Calculated properties

amorphous NbN with one Nb atom replaced by Pt (mean over sites) was studied in RPBE on r2SCAN geometries (remark: not checked against measurements; a learned potential made the glass; some hops don't start from their lowest state; some hops differ from the host atom's; sites were chosen for an easy hop of the host's atom), where its binding energy with an adjacent niobium vacancy, positive when binding is favorable equals -0.23 eV and its relative activation energy for vacancy hopping vs Nb (barrier difference less binding) equals -1.05 eV.